Simulation summary

SevenNet-0 (machine-learned potential) gives orthorhombic Al$_{3}$CoNbTi in Amm2, no. 38 (remark: doubtful: it relaxed to a cell whose proportions differ from the given one's by over 8%) a shear modulus (Hill average) of 32.67 GPa and a Young's modulus (Hill average) of 91.36 GPa.
PET-OMat-S (machine-learned potential) predicts that cubic ordered Ga$_{0.5}$Al$_{0.5}$Ru in Fm$\bar{3}$m, no. 225 has a shear modulus (Hill average) of 91.53 GPa, a Young's modulus (Hill average) of 237.9 GPa, an elastic constant C11 of 284.9 GPa, an elastic constant C12 of 154.1 GPa, an elastic constant C44 of 114.7 GPa and a Poisson's ratio (Hill average) of 0.299.